crystal; symmetry; case; method; remark; result
the gas-phase ion-pair formation e⁻ + 1,3-C4H6 → C2H3⁺ + C2H3⁻ + e⁻; -; parent molecule: 1,3-butadiene; r2SCAN-D4//ωB97X-D3(BJ); not checked against measurements; thermochemical threshold energy at 0 K 12.91 eV
single Cs atom on freestanding pristine monolayer 1H-MoTe2; -; -; r2SCAN+rVV10; this method missed its lab check; "binding energy (at its deepest site, against the free atom, positive if bound) 1.76 eV; energy relative to the free atom (at the transition state for passing through) 5.64 eV; energy relative to bulk Cs (at its deepest site) -0.98 eV; energy relative to bulk Cs (at the transition state for passing through) 6.42 eV"
isolated slab with 8 metal-atom layers built from bulk ferroelectric Pca21 Hf0.5Zr0.5O2 in the (101) orientation; -; polar axis c, Hf and Zr in alternate planes, with 1 × (Cl⁻ added on the positive face and H⁺ added on the negative face) per 37 Å² cell; r2SCAN+rVV10; not checked against measurements; "polar displacement in the film's middle as a share of the bulk's (along the bulk's direction) 110 %; polar displacement of the cations relative to the anions in the film's middle (in-plane magnitude) 0.225 Å; polar displacement of the cations relative to the anions in the film's middle (toward the positive face) 0.223 Å"
amorphous InGaZnO4 with a low mass density of 4.75 g cm⁻³; -; O atom (bonded to 2 In and 1 Ga at 1.82 to 2.22 Å) (the lower in coupling of 2 such), defect-free, quenched sample 2; HSE06 on r2SCAN geometries; "such values missed their lab check; a learned potential made the glass; the sign means little, as η is near 1"; quadrupole coupling C_Q of ¹⁷O -3.57 MHz
Ga2O3 in the amorphous phase; -; "O atom (neighbours Ga at 1.84 Å (which has 5 O), Ga at 1.86 Å (4 O), Ga at 1.88 Å (5 O); 2.57 Å from the defect) at interstitial H (charge -1; as H on metal; nearest metals Ga at 1.6 Å, Ga at 2.8 Å, Ga at 2.9 Å, Ga at 3.0 Å and Ga at 3.2 Å)"; HSE06 on r2SCAN geometries; "such values missed their lab check; a learned potential made the glass; usually not the lowest form at this charge"; "quadrupole coupling C_Q of ¹⁷O 3.77 MHz; field-gradient asymmetry η 0.11"
a-Al2O3 with an OH site density of 7.2 sites/nm²; -; "reaction [C5H7O2]* + MoO2Cl2 → Cl* + [C5H7O2]MoO2Cl* at a full inhibitor layer of acetylacetone (enol) (bound by Hacac + OH* → C5H7O2* + H2O; 3.6 per nm²), 1.11 nm² cell, gas at 10 Pa"; transition-state theory on rev-vdW-DF2//r2SCAN+rVV10; "not checked against measurements; from a constrained structure, not a true saddle; one patch of a glass that a learned potential made; the slab has a lower form; with estimated vibrations"; log10 of the rate constant of the reaction from the adsorbed state in s⁻¹ (400 °C) 3.0
electron-impact fragmentation of Ru(CO)2(PH3) gas into the anion Ru(CO)2⁻ and the cation PH3⁺; -; -; r2SCAN-D4//ωB97X-D3(BJ); not checked against measurements; thermochemical threshold energy at 0 K 9.62 eV
SiClF/C49-TiSi2(021) (Si-terminated, a < c < b); -; -; rev-vdW-DF2; this method missed its lab check; formation energy (against HF(g), SiH4(g), HCl(g) and H2(g)) -2.69 eV
Be–Sn pair (neutral atoms, isolated); -; lowest electronic state found, head-on collision, by centre-of-mass energy; scalar-relativistic PBE0; not checked against measurements; "distance of closest approach (at 1 eV) 1.774 Å; distance of closest approach (at 3 eV) 1.638 Å; distance of closest approach (at 10 eV) 1.387 Å; distance of closest approach (at 30 eV) 1.092 Å; distance of closest approach (at 100 eV) 0.804 Å; distance of closest approach (at 300 eV) 0.582 Å"
4H-SiC; -; B_i, net spin 0 μB at charge +1 and 1 μB at charge 0, in a metastable form at charge +1; r2SCAN; one charge is never the lowest (negative U); "mass-weighted displacement ΔQ between the charge states (+1/0) 1.17 amu^½ Å; largest displacement of an atom between the charge states (+1/0) 0.23 Å"
hexagonal La2O3; P-3m1; Cr on La's site, in its lowest form at each charge; HSE06; not checked against measurements; "relaxation volume (charge +1, Fermi level at the valence band top) -0.6 Å³; relaxation volume (charge +1, Fermi level at the conduction band bottom) 0.2 Å³"
N-N bond scission in adsorbed N2 to give 2 N* on Ir(211) precovered by 11.0 F nm⁻²; -; 1.09 nm² cell; optB88-vdW//rev-vdW-DF2; "the same calculation in rev-vdW-DF2 missed its lab check on clean surfaces' barriers; the barrier may be too high, as the path starts above the reactants' lowest state; the layer rearranges into a higher form than its reference, and a lower one may exist"; "energy of the transition state relative to the gas-phase reactant 2.16 eV; energy of the transition state less that on the clean surface, both relative to the gas 1.48 eV"